ZrMoN<sub>2</sub> [P3m1] by r²SCAN+rVV10 => average DOS within approximately ±0.2 eV of the Fermi level 0.482 states/eV per atom
FeB-type titanium monosilicide [Pnma], -2.25% isotropic strain within the (001) plane by optB88-vdW => average DOS within approximately ±0.2 eV of the Fermi level 0.319 states/eV per atom
Sc<sub>2</sub>FeAlO<sub>6</sub> [Fm-3m] by GGA-PBE => average DOS within approximately ±0.2 eV of the Fermi level 0.355 states/eV per atom, spin polarisation near the Fermi level -97.07 %, largest single-site spin moment (m<sub>max</sub>) 0.950 Bohr magnetons
Hf<sub>5</sub>CN<sub>4</sub> [R-3m], -2.4% isotropic strain within the (0001) plane by GGA-PBE => average DOS within approximately ±0.2 eV of the Fermi level 0.262 states/eV per atom, elastic strain energy 21.71 meV atom⁻¹, average in-plane stress (tensile positive) -12.44 GPa
SrAl<sub>2</sub>Si<sub>2</sub> [P-3m1] by PBE+D3 => average DOS within approximately ±0.2 eV of the Fermi level 0.113 states/eV per atom
beta-Sn-type indium antimonide, -1% isotropic strain within the (001) plane by r²SCAN+rVV10 => average DOS within approximately ±0.2 eV of the Fermi level 0.378 states/eV per atom, average Fermi velocity 12.59 10⁵ m/s
SnWS2Se2 [P3m1] by rev-vdW-DF2 => average DOS within approximately ±0.2 eV of the Fermi level 0.246 states/eV per atom
HfZrN<sub>2</sub> [P-6m2] by TPSS => average DOS within approximately ±0.2 eV of the Fermi level 0.253 states/eV per atom